First-principles data

Q: What does r2SCAN, calibrated give for tetragonal W8Fe2Al (No. 139) (element: Fe)?
A: The Fe-57 chemical isomer shift is 0.12 mm/s.

Task: estimate the r2SCAN, calibrated result for triclinic Cs4Fe5Ge4Si3O24 (No. 2) (element: Fe).
Answer: Fe-57 chemical isomer shift 0.25 mm/s